the gas-phase dissociative ionization e⁻ + WCp(CO)2(NO) → WCp(CO)(NO) + CO⁺ + 2 e⁻ was studied in r2SCAN-D4//ωB97X-D3(BJ) (remark: not checked against measurements; a ground state's spin is unsure), where its E_th (thermochemical, 0 K) equals 16.75 eV.
The reaction WF5* + H2 → WHF4* + HF on methyl-functionalized amorphous SiO2 representing SiOCH (Si-CH3 density 2.8 nm⁻², OH density 1.4 nm⁻²) after the surface reaction O-H* + WF6 → O-WF5* + HF (1.45 nm² cell, gas at 10 Pa) was studied in transition-state theory on r2SCAN+rVV10 (remark: not checked against measurements; one patch of a glass that a learned potential made; the slab may have a lower form), where its log10 of the desorption rate constant of the gaseous product in s⁻¹ at 250 °C equals 12.7 and its log10 of the reactive sticking coefficient at 250 °C equals -19.7.
Within r2SCAN+rVV10//rev-vdW-DF2, the reaction CF3C(O)O* → CF3CO* + O* on Ru(0001) (remark: the same calculation in rev-vdW-DF2 missed its lab check) is found to have an energy barrier for the surface reaction from the adsorbed initial state of 0.70 eV.
a single Br atom on free-standing nanoporous graphene (one hexagon of six C atoms removed, 6 pore-edge atoms substituted by N) (at the transition state for passing through) was studied in r2SCAN+rVV10 (remark: the spin state depends on the k-mesh), where its total m_spin equals 2.01 μ_B.